compound & symmetry & method & optical anisotropy Δn & refractive index n \\
\hline
LiAlTiO$_{4}$ & P2$_{1}$2$_{1}$2$_{1}$, no. 19 & r2SCANh, of the electrons alone, at long wavelengths & 0.029 & 1.907 \\